DFT results

- Hf3S5Te, sheet: PBE EA 4.9 eV
- Te2W, two-dimensional (2D) nanosheet, under an in-plane biaxial strain of -0.75%: PBE EA 3.5 eV
- HPSe3Sn, two-dimensional (2D) nanosheet: LDA EA 4.1 eV
- Bi2SeTe2, two-dimensional (2D) nanosheet, under an in-plane biaxial strain of +0.8%: PBE0@PBE EA 4.2 eV
- PtSe2, sheet, -2.4% uniaxial strain in its plane, at right angles to a shortest lattice vector: HSE06 EA 4.2 eV
- Pb3S2Se2Sn, two-dimensional (2D) nanosheet: HSE06 (remark: doubtful) EA 2.8 eV
- AsBi3Se6, two-dimensional (2D) nanosheet, uniaxially strained by +4.8% along a shortest lattice vector: PBE0@PBE (remark: doubtful) EA 5.1 eV
- BiSbSnTe4, two-dimensional (2D) nanosheet: HSE06@PBE (remark: doubtful) EA 4.0 eV
- GeO, sheet: PBEsol EA 3.5 eV
- ScFeCl6, sheet, -1% biaxial strain in its plane: PBE EA 6.5 eV
- AsClTe, two-dimensional (2D) nanosheet: r²SCAN EA 3.9 eV
- HfTiS2Se2, sheet, +1.6% biaxial strain in its plane: HSE03 EA 5.3 eV